According to a mean-field microkinetic model on r²SCAN+rVV10//rev-vdW-DF2 (worse than guessing on published processes), thermal ALD of RuAl on Al/Ru-terminated RuAl(110) from Ru(Me-amd)2(CO)2, then Al(CH3CH(CH2)CH3)3 (doses: 10 Pa for 2 s then 100 Pa for 10 s, with 5 s purges, Me-amd: N,N'-dimethylacetamidinate) (remark: this model missed its lab check; the precursor already loosens a ligand as it lands; the model has no sink for the precursor's carbon, so any that stays limits growth; the slab's lower magnetic state isn't used; no growth of RuAl, with solid C favoured; that may be false, as this functional puts deposition too far uphill; the co-reactant alone keeps depositing its own metal; not yet steady) has a net GPC (Al, 200 °C) of 0.0074 atoms/nm² and a net GPC (Ru, 200 °C) of 0.00 atoms/nm².
According to a mean-field microkinetic model on RPBE//rev-vdW-DF2 (worse than guessing on published processes), thermal ALD of CuAl2 on Al/Cu-terminated θ-CuAl2(101) from Cu(hfac)(vtms), then AlH(CH3)2 (doses: 10 Pa for 2 s then 100 Pa for 10 s, with 5 s purges, hfac: hexafluoroacetylacetonate, vtms: vinyltrimethylsilane, SiC5H12) (remark: this model missed its lab check; the precursor already loosens a ligand as it lands; the model has no sink for the precursor's carbon, so any that stays limits growth; saturation is unsure, as dense layers rebuild the surface; the cycles deposit an excess of the co-reactant's metal, with solid Al2O3 favoured; the co-reactant alone keeps depositing its own metal; not yet steady) has a net GPC (Al, 300 °C) of 4600 atoms/nm², a net GPC (Cu, 300 °C) of 0.015 atoms/nm², a net GPC (Al, 400 °C) of 7800 atoms/nm² and a net GPC (Cu, 400 °C) of 0.00 atoms/nm².
According to a mean-field microkinetic model on optB88-vdW//rev-vdW-DF2 (worse than guessing on published processes), thermal ALD of Ni2Al3 on Al-terminated Ni2Al3(10-11) from Ni(CH2CHCH2)2, then AlI3, then H2 (doses: 10 Pa for 2 s then 100 Pa for 10 s then 100 Pa for 10 s, with 5 s purges) (remark: this model missed its lab check; growth from the precursor alone may be false; the precursor already loosens a ligand as it lands; the model has no sink for the precursor's carbon, so any that stays limits growth; saturation is unsure, as dense layers rebuild the surface; no growth of Ni2Al3, with solid C favoured; that may be false, as this functional puts deposition too far uphill) has a net GPC (Al, 100 °C) of 0.00 atoms/nm² and a net GPC (Ni, 100 °C) of 0.00 atoms/nm².
According to a mean-field microkinetic model on optB88-vdW//rev-vdW-DF2 (worse than guessing on published processes), thermal ALD of NiAl on Al-terminated NiAl(100) from Ni(dmap)2, then Al(N(CH3)2)3, then H2 (doses: 10 Pa for 2 s then 100 Pa for 10 s then 100 Pa for 10 s, with 5 s purges, dmap: 1-dimethylamino-2-propoxide) (remark: this model missed its lab check; growth from the precursor alone may be false; the precursor already loosens a ligand as it lands; the model has no sink for the precursor's carbon, so any that stays limits growth; saturation is unsure, as dense layers rebuild the surface; unlimited, CVD-like growth from an endless supply of gas, off the film's composition, with solid C favoured; not yet steady) has a net GPC (Al, 100 °C) of 0.42 atoms/nm², a net GPC (Ni, 100 °C) of 87 atoms/nm², a net GPC (Al, 200 °C) of 0.95 atoms/nm², a net GPC (Ni, 200 °C) of 4200 atoms/nm², a net GPC (Al, 400 °C) of 31 atoms/nm² and a net GPC (Ni, 400 °C) of 34000 atoms/nm².
At the level of a mean-field microkinetic model on RPBE//rev-vdW-DF2 (worse than guessing on published processes), thermal ALD of CuAl on Al/Cu-terminated η2-CuAl(001) (axes b < c < a) from [Cu(Me-amd)]2, then Al(CH3)3 (doses: 10 Pa for 2 s then 100 Pa for 10 s, with 5 s purges, Me-amd: N,N'-dimethylacetamidinate) (remark: this model missed its lab check; growth from the precursor alone may be false; the precursor already loosens a ligand as it lands; the model has no sink for the precursor's carbon, so any that stays limits growth; saturation is unsure, as dense layers rebuild the surface; self-limited growth, off the film's composition, with solid C favoured) shows a net GPC (Al, 200 °C) of 0.089 atoms/nm² and a net GPC (Cu, 200 °C) of 3.1 atoms/nm².